Calculated properties

r2SCAN run on MnGa2Si3 [C2/m] finished: largest site-resolved magnetic moment = 2.68 μB, net magnetization = 0.00 T, unsigned degree of spin polarisation at E_F = 0.00 %, energy of the lowest non-ferromagnetic order relative to the ferromagnetic state = -23 meV per magnetic atom
r2SCAN run on CaMnHf2Se6 [Cmc21] finished: largest site-resolved magnetic moment = 4.28 μB, net magnetization = 0.00 T, energy of the lowest non-ferromagnetic order relative to the ferromagnetic state = -27 meV per magnetic atom
r2SCAN run on Fe5B12N12Se5 [P-1] finished: largest site-resolved magnetic moment = 2.95 μB, net magnetization = 0.00 T, energy of the lowest non-ferromagnetic order relative to the ferromagnetic state = -219 meV per magnetic atom
r2SCAN run on Ruddlesden-Popper Ba2RuO4 (remark: the magnetic order is undecided) finished: largest site-resolved magnetic moment = 1.15 μB, net magnetization = 0.22 T, unsigned degree of spin polarisation at E_F = 92 %, energy of the lowest non-ferromagnetic order relative to the ferromagnetic state = 3 meV per magnetic atom
r2SCAN run on FeIr4Al2B [Amm2] (remark: the magnetic order is undecided) finished: largest site-resolved magnetic moment = 3.41 μB, net magnetization = 0.48 T, unsigned degree of spin polarisation at E_F = 2 %, energy of the lowest non-ferromagnetic order relative to the ferromagnetic state = 1 meV per magnetic atom
r2SCAN run on Co3ZnC [Pm-3m] finished: largest site-resolved magnetic moment = 1.19 μB, net magnetization = 0.00 T, energy of the lowest non-ferromagnetic order relative to the ferromagnetic state = -32.3 meV per magnetic atom
r2SCAN+U run on Ni3Cr4NbO12 [P1] (remark: the magnetic order is undecided) finished: largest site-resolved magnetic moment = 2.47 μB, net magnetization = 0.29 T, energy of the lowest non-ferromagnetic order relative to the ferromagnetic state = -35.8 meV per magnetic atom
r2SCAN run on CaNdNi6 [P4/mmm] (remark: 4f moments left out; the magnetic order is undecided) finished: largest site-resolved magnetic moment = 0.50 μB, net magnetization = 0.00 T, unsigned degree of spin polarisation at E_F = 0.00 %, energy of the lowest non-ferromagnetic order relative to the ferromagnetic state = -2 meV per magnetic atom
HSE06 run on Be7Mn2O11 [P21] finished: largest site-resolved magnetic moment = 2.52 μB, net magnetization = 0.00 T, energy of the lowest non-ferromagnetic order relative to the ferromagnetic state = -4 meV per magnetic atom
r2SCAN run on MnBe4Al [P63mc] finished: largest site-resolved magnetic moment = 2.80 μB, net magnetization = 0.00 T, unsigned degree of spin polarisation at E_F = 0.00 %, energy of the lowest non-ferromagnetic order relative to the ferromagnetic state = -96 meV per magnetic atom
r2SCAN+U run on ZnMnGeO4 [Pnma] finished: largest site-resolved magnetic moment = 4.24 μB, net magnetization = 0.00 T, energy of the lowest non-ferromagnetic order relative to the ferromagnetic state = -15 meV per magnetic atom
r2SCAN run on Mn3CuAl2Ge2 [P-4m2] finished: largest site-resolved magnetic moment = 3.28 μB, net magnetization = 0.37 T, unsigned degree of spin polarisation at E_F = 12 %, energy of the lowest non-ferromagnetic order relative to the ferromagnetic state = -144 meV per magnetic atom